formula; space group; case; method; remark; result
ruthenocene adsorbed on bare TaC (100); -; undissociated, 0.78 molecules/nm²; rev-vdW-DF2; "the same calculation in r2SCAN+rVV10 missed its lab check; partly dissociated, with a bond stretched by over 18%"; adsorption energy (negative if bound) -0.90 eV
C; Fd-3m, #227; interstitial carbon atom at a 30° Shockley partial dislocation, Burgers vector 1/6⟨112⟩, line along ⟨110⟩, glide plane (111), core structure: glide set, with its core atoms paired along the line, one defect per 10.1 Å of line; r²SCAN; this method missed its lab check in Si; "binding energy to the dislocation (positive if they attract, charge 0) 4.72 eV; binding energy to the dislocation (positive if they attract, charge +1) 4.40 eV; binding energy to the dislocation (positive if they attract, charge -1) 5.34 eV"
amorphous indium-zinc oxide (1:2 In:Zn); -; "Zn atom (bonded to 4 O; 3.53 Å from the defect) at interstitial H (charge -1; as H on metal; nearest metals Zn at 1.8 Å, In at 2.0 Å, Zn at 2.8 Å, Zn at 3.0 Å and In at 3.0 Å)"; LAK on r²SCAN geometries; "such values missed their lab check; a learned potential made the glass; usually not the lowest form at this charge"; quadrupole coupling C_Q of ⁶⁷Zn -15.0 MHz
intermediate of the gas-phase silylation Hf(N(CH3)2)4 + SiHCl3 → Hf(N(CH3)2)3(SiCl3) + HN(CH3)2; -; singlet, whose only reacting bonds are the old Hf-N and the new H-N, off the path; ωB97X-D3(BJ); -; "entropy at 298 K and 1 bar relative to the separated reactants -202.0 J/(mol K); Hf-Cl distance (additional bond between the two reactants) 2.75 Å; total Hirshfeld charge on the first reactant's atoms 0.11 e"